DFT results

| formula | symmetry | system | method | remark | result |
|---|---|---|---|---|---|
| the aqueous cleavage of the Zr-O bond of Zr(OH)3-OZr(OH)3 (a cluster model of ZrO2) by NH2OH (by its O) | - | 3 further explicit waters, etchant at 1 mol/L, a path on which the metal first binds the new group | ωB97M-V/SMD//B3LYP-D4 | this method missed its lab check; in ωB97M-V/SMD it lies below a neighboring minimum, so is no barrier from that side; includes the metal's uptake of water; the metal may hold too few waters; forms with a further bridge, which can be much lower, were left out | Gibbs energy of the first transition state relative to the separated reactants (Zr-O forms and H transfer, 25 °C) -52.1 kJ/mol |
| amorphous In-Zn oxide (In:Zn = 1:1) | - | Zn atom (bonded to 3 O at 1.87 to 1.93 Å), defect-free, quenched sample 5 | r²SCAN with semicore states | such values missed their lab check; a learned potential made the glass | quadrupole coupling C_Q of ⁶⁷Zn 52.9 MHz |
| hafnon (hafnium silicate) | - | lanthanum–vacancy defect pair (La_Hf–Va_O), charge +2, spin 1/2, about C1 symmetry, nucleus: Si with 4 O at 1.61 to 1.65 Å, 2.88 Å from the atom with the most spin | PBEsol on HSE06 geometries | the defect's images may have set the spin's place | net spin on the atom (in its Voronoi cell) -0.001 electrons |
| the reaction acac* → CH3CCHC(CH3)O* + O* on Al-terminated NiAl(100) | - | acac: acetylacetonate | r²SCAN+rVV10//rev-vdW-DF2 | the same calculation in rev-vdW-DF2 missed its lab check | activation barrier from the adsorbed reactant 0.26 eV |
| hafnium oxide (HfO2) | Pca21 | tungsten-for-hafnium substitution (W_Hf), net spin 2 μB at charge 0 and 3 μB at charge -1 | DD-r²SCAN | - | transition level above valence band (0/-1) 5.19 eV; transition level below conduction band (0/-1) 1.68 eV |
| calcium-doped Hf0.5Zr0.5O2, monoclinic P21/c polymorph, 6.25% cation-site substitution, 3.12% of O sites vacant as compensation | - | clamped to the polar phase's (001) plane at 0% biaxial strain, in its own lowest orientation, one quasi-random Hf15Zr15Ca2O62 cell | HSE06 on r²SCAN+rVV10 geometries | not checked against measurements | energy relative to the polar Pca21 film -42.0 meV per formula unit |
| molybdenum (Mo) | Im-3m | zirconium atoms randomly occupying molybdenum lattice sites, 6.0 per 100 lattice sites | LDA on PBEsol geometries | - | density of states at the Fermi level 0.54 states/(eV atom) |
| 4H-silicon carbide | - | interstitial chlorine (Cl_i), 4H polytype, charge +1, no free-carrier scattering, 1e20 defects/cm³ | PBEsol (partly with r²SCAN force constants) + T-matrix and Boltzmann transport | the same calculation in r2SCAN missed its lab check on dopants that give free carriers; the defect's scattering is probably a little low | lattice thermal conductivity at 300 K (perpendicular to c) 205 W/(m K); lattice thermal conductivity at 300 K (along c) 184 W/(m K) |
| cadmium telluride (CdTe) | - | phosphorus–vacancy defect pair (P_Te–Va_Te), charge +1, Cs symmetry, local vibrational mode: the highest of 4 found about its light atoms, mainly a stretch of Cd-P | RPBE at r²SCAN's lattice | - | harmonic wavenumber (64-site cell, one k-point) 332 cm-1 |
| SiHI2(ads) on the mixed Si–Ti termination of C54-TiSi2(131) (unit cell edges a < b < c) | - | - | optB88-vdW//rev-vdW-DF2 | the same calculation in rev-vdW-DF2 missed its lab check; some starts fell apart, so it may be short-lived | formation energy (against HI(g), SiH4(g) and H2(g)) -3.91 eV |
| bare Ag(111) following fluorine adsorption, 4.6 × 10¹⁴ cm⁻² F added | - | reaction F(g) → F(surface), 0.86 nm² cell | r²SCAN+rVV10 | this method missed its lab check | mean reaction energy (from zero up to this coverage) -3.74 eV |
| third transition state in the aqueous cleavage of the Si-O bond of SiF3-OAl(OH)2(H2O) (a cluster model of a silicate of Al) by F⁻ | - | 3 further explicit waters, etchant at 1 mol/L, associative path; at this point: Si-O forms | B3LYP-D4/C-PCM | - | Si-O distance (bond to the leaving group) 1.720 Å; magnitude of the imaginary frequency 81 cm-1; Si-O distance (forming bond) 3.036 Å; angle between the forming bond and the bond to the leaving group 73 degrees |